LAK on r2SCAN geometries predicts that an O atom (bonded to 1 In, 1 Ga and 1 Zn; to 2 In, 1 Ga and 1 Zn without the defect; 3.84 Å from the defect) at an O vacancy holding two H (charge 0; as two H on metals; the missing O was bonded to 2 Ga and 1 Zn; nearest metals Zn at 1.8 Å, Ga at 2.0 Å, Ga at 2.2 Å, In at 3.6 Å and Zn at 3.7 Å) in non-crystalline InGaZnO4 formed by cooling at 270 kelvin per picosecond (remark: such values missed their lab check; a learned potential made the glass; includes a lasting rearrangement of the glass; the sign means little, as η is near 1) has a ¹⁷O QCC (C_Q) of -2.45 MHz.